Calculated properties

monoclinic ZrNaO3 [No. 12] was studied in PBEsol, where its ΔEf equals -2.53 eV/atom. orthorhombic Cr3V [No. 71] was studied in HSE06, where its ΔEf equals 0.69 eV/atom. tetragonal AlHfSc2N [No. 123] was studied in MS2, where its ΔEf equals -1.02 eV/atom. Within LDA, trigonal WGa2Ba3O9 [No. 164] (remark: doubtful: it includes the strain energy of another functional's geometry) is found to have a ΔEf of -2.84 eV/atom.